First-principles data

HfO₂ in the tetragonal P42/nmc structure with Al replacing 18.8% of the cations, charge-balanced by vacancies on 4.69% of the O sites, relaxed lattice parameters and positions (zero stress), one Hf₂₆Al₆O₆₁ SQS, no configurational averaging by r²SCAN (remark: not checked against measurements; the tetragonal cell is distorted, and is tetragonal only on average) -> smallest of the three pseudocubic lattice parameters 4.990 angstrom, intermediate edge length of the pseudocubic cell 5.049 angstrom, longest edge of the pseudocubic cell 5.160 angstrom
gas-phase dissociation PtMe3(OH)⁺ (rearranged) → PtMe2(OH)⁺ + CH3 by ωB97M-V//ωB97X-D3(BJ) (remark: not checked against measurements) -> dissociation energy at 0 K 2.24 eV
β-Si₃N₄, pair made of hydrogen at an interstitial site and hydrogen at an interstitial site, lowest-energy configuration for each charge state by DD-r2SCAN (remark: the pair may not be bound; not checked against measurements) -> transition level (0/+2) above Ev 1.82 eV, d(ET − EV)/dp, +2/0 level -11 meV/GPa, rate of change with pressure of EC − ET for the (+2/0) level 25 meV/GPa
gaseous SnF4(NMe3), name: tetrafluoro(trimethylamine)tin by ωB97M-V without VV10//ωB97X-D3(BJ) (remark: not checked against measurements) -> rotationally averaged electronic polarisability in the static limit 11.9 Å3
(101) face of alpha-cristobalite SiO₂ carrying 4.9 hydroxyls per square nanometre as single silanols, O atom (in C9H17N2O3Zr; bonded to C and O; accepting an H bond from O) of the adsorbed product of the step O-Zr(C5H5)(NMe2)2* + O3 → O-Zr(C5H5)(NMe2)(NMeCH2-OOOH)* (earlier: ZrCp(NMe2)3 binds at O-H and loses NMe2 as HNMe2), surface coverage 0.61 nm⁻² by r2SCAN on r2SCAN+rVV10 geometries (remark: the product may have lower forms) -> atoms-in-molecules (AIM) charge on O in the ground state -0.59 e
Ti₆Ge₅ (space group #72), crystal structure from r2SCAN, cell edges c, a, b in order of increasing length by r²SCAN -> average Fermi velocity 1.87 ×10⁵ m/s
zinc-blende GaAs (space group F-43m), interstitial As, charge 0, spin 1/2, about Cs symmetry, nucleus: As with 3 Ga at 2.35 to 2.73 Å and 1 As at 2.38 Å, part of the defect and with the most spin by HSE (remark: the isotropic part lacks core polarization; in a test radical the isotropic part was over 25% off the all-electron value) -> ⁷⁵As isotropic hyperfine coupling constant a_iso -38.5 MHz, axial component T of the As-75 hyperfine tensor (A∥ = a_iso + 2T) 143 MHz
bare, unpassivated (110) NiAl, surface Ni atom (bonded to 6 Al and 4 Ni, and to Al of the adsorbate; 0.2 Å below the adsorbate-free surface's top heavy atom) beside intact adsorbed Al(NMe2)3, surface coverage 1.08 nm⁻² by r2SCAN ΔSCF on r2SCAN+rVV10 geometries (remark: its lab check passed, but had no case like this) -> nickel 2p3/2 electron binding energy below the Fermi level after calibration against a single experimental peak 853.11 eV, Ni 2p3/2 binding energy shift relative to the substrate peak 0.24 eV, Ni 2p3/2 XPS shift due to initial-state effects, measured from the substrate's own peak 0.18 eV, Ni 2p3/2 final-state shift vs. the substrate line 0.06 eV
an O vacancy with added NH near the interface of amorphous HfO2 on amorphous In2O3, 5.4 Å into the amorphous HfO2 from interface 1 by TASK (remark: one site in one model; a metastable level in HSE06; the passivant doesn't stay bonded at the defect; a nearby site is lower; a lower state of another sort isn't counted; includes a wider rearrangement of the stack; the same calculation in HSE06 missed its lab check) -> +3/+2 trap level above the valence band edge of amorphous In₂O₃ 0.83 eV, +2/+1 trap level above the valence band edge of amorphous In₂O₃ 0.64 eV
polar orthorhombic (Pca21) HfO2 with Te on 12.5% of the cation sites, stress-free, one quasi-random Hf28Te4O64 cell, lowest unconstrained path found for polarization reversal in 32 formula units by r²SCAN (remark: not checked against measurements) -> polarization switching barrier 60.8 meV per formula unit
wurtzite InN (space group #186), chlorine at an interstitial site, using elemental reference phases for the atomic chemical potentials by r2SCAN with HSE06 band edges (remark: an unsure finite-size correction; a lower state may be missing; not checked against measurements) -> formation energy (EF = Eg/2) 2.29 eV, thermodynamically stable charge state at EF = E_VBM + Eg/2 1 e
Ru (space group P63/mmc), free-standing 1.35 nm thick (11-20) film, 10 atomic layers, 300 K, current along [1-100] by RPBE on rescaled r2SCAN geometries (remark: not checked against measurements; functionals differ widely on its moments) -> width-normalised Sharvin conductance GSh/W 13.6 G₀/nm, specific ballistic conductance Gb/A 0.772 ×10¹⁵ S/m², ballistic conductance per area normalized to the bulk value 0.558, relative conductivity σ/σ_bulk (constant-τ approximation, same τ for both) 0.251, relative contribution of the majority spin channel to the total ballistic conductance 50 %
Ru–Bi pair (neutral atoms, isolated), in the lowest electronic state located by scalar-relativistic r2SCAN -> E(next) − E(lowest) for the electron configurations found at R = 1.5 Å 0.75 eV, E(next) − E(lowest) for the electron configurations found at R = 1.6 Å 0.77 eV, E(next) − E(lowest) for the electron configurations found at R = 1.8 Å 0.20 eV, E(next) − E(lowest) for the electron configurations found at R = 2 Å 0.33 eV, E(next) − E(lowest) for the electron configurations found at R = 2.2 Å 0.11 eV, E(next) − E(lowest) for the electron configurations found at R = 2.4 Å 0.01 eV
amorphous In-Ga oxide (In:Ga = 1:1), O atom (neighbours Ga at 1.93 Å (which has 5 O), In at 2.04 Å (5 O), In at 2.05 Å (5 O); 2.11 Å from the defect) at an O vacancy (charge +1; the missing O was bonded to 3 In; nearest metals In at 2.0 Å, In at 2.1 Å, In at 2.5 Å, Ga at 3.4 Å and In at 3.4 Å) by LAK on r2SCAN geometries (remark: not checked against measurements; a learned potential made the glass; this form is never the stable one in HSE06) -> A_iso(¹⁷O) -42.4 MHz, smallest-magnitude principal value of the ¹⁷O hyperfine tensor -34.1 MHz, principal ¹⁷O hyperfine coupling constant of intermediate magnitude -34.4 MHz, largest-magnitude ¹⁷O A-tensor principal component -58.7 MHz
gaseous CH2=NH, name: methanimine by ωB97X-D3(BJ) -> ZPVE 1.097 eV, lowest harmonic vibrational frequency 1081 1/cm, largest harmonic wavenumber 3479 1/cm
LaRh₃Si₂ (space group #74), crystal structure from r2SCAN, cell edges c, a, b in order of increasing length by LAK + Boltzmann transport with a constant relaxation time (remark: the same calculation in r2SCAN missed its lab check on Hall coefficients for a constant mean free path; so anisotropic that a polycrystal's value can lie far from the mean) -> weak-field ordinary Hall coefficient at 295 K with the magnetic field along the a axis 5.34 ×10⁻¹⁰ m³/C, low-field ordinary Hall constant at 295 K for a field applied along the b direction (positive if hole-like) 24.4 ×10⁻¹⁰ m³/C, ordinary Hall resistivity per unit field ρH/B at 295 K for weak B along c (negative for electron-like conduction) 24.7 ×10⁻¹⁰ m³/C, directional mean of the ordinary Hall coefficient for ωcτ ≪ 1 at 295 K (RH < 0 for electrons) 18.2 ×10⁻¹⁰ m³/C
ZrO₂ in the tetragonal P42/nmc structure with Mg replacing 6.25% of the cations, charge-balanced by vacancies on 3.12% of the O sites, relaxed lattice parameters and positions (zero stress), one Zr₃₀Mg₂O₆₂ SQS, no configurational averaging by HSE (remark: not checked against measurements) -> ε∞ (mean) 4.59
gaseous La(iPr-fmd)⁻, anion of: (N,N'-diisopropylformamidinato)lanthanum by ωB97M-V//ωB97X-D3(BJ) -> multiplicity of the electronic ground state 2
otherwise clean Si(001)-2×1, reaction AsH* → As* + H* (decomposition of an adsorbed fragment; the group's H moves to a surface Si atom that is three or more bonds from its site) bridging neighbouring atoms of two dimers in one row (Si and Si), 2.36 nm² cell by transition-state theory on RPBE//r2SCAN+rVV10 (remark: r2SCAN+rVV10 missed its lab check on barriers; the path was followed in a higher electronic state; the reference surface relaxed to a lower form) -> log10 of k in 1/s for the activated step at a temperature of 400 °C 4.9, log10 of k in 1/s for the activated step at a temperature of 600 °C 6.8, log10 of k in 1/s for the activated step at a temperature of 800 °C 8.1, log10 of k in 1/s for the activated step at a temperature of 1000 °C 8.9
gas-phase reaction SiCl3OC(CH3)(CHC(CH3)(O)) → SiCl3OC(CH3)(CHCO) + CH3 by ωB97M-V//PBE0-D3(BJ) (remark: not checked against measurements) -> enthalpy of reaction at 298 K 378.8 kJ mol⁻¹
gas-phase reaction TaF4(NEt2) → TaF3(NEt2) + F by ωB97M-V//PBE0-D3(BJ) -> bond dissociation enthalpy (BDE) at 298 K 581.4 kJ mol⁻¹, Gibbs free energy of reaction at 298 K and 1 bar 537 kJ mol⁻¹, Gibbs free energy of reaction at 500 K and 1 bar 507 kJ mol⁻¹, Gibbs free energy of reaction at 700 K and 1 bar 476 kJ mol⁻¹
theta-Al₂O₃, nitrogen replacing oxygen, charge 0, spin 1/2, on the O site with 3 Al at a mean 1.79 Å, about Cs symmetry, nucleus: O with 3 Al at 1.76 to 1.88 Å, 2.9 Å from the atom with the most spin by HSE -> smallest-magnitude principal value of the ¹⁷O hyperfine tensor -0.06 MHz, ¹⁷O principal hyperfine coupling constant (middle by magnitude) -0.08 MHz, ¹⁷O principal hyperfine coupling constant (largest in magnitude) -11.2 MHz, A_iso^core(¹⁷O) 2.80 MHz
ZnO (P63mc) at a doping level of 1.2×10²¹ cm⁻³ (2.78% substitution of Zn by In), periodic neutral impurities, r2SCAN lattice of the undoped host, spin-orbit coupling neglected by r²SCAN (remark: not checked against measurements) -> EF − EC (undoped host with the same number of electrons in jellium) 1.222 eV
gas-phase dissociative electron attachment e⁻ + RuMeCl → RuMe⁻ + Cl by r2SCAN-D4//ωB97X-D3(BJ) (remark: not checked against measurements; a ground state's spin is unsure) -> thermodynamic threshold energy at 0 K 3.05 eV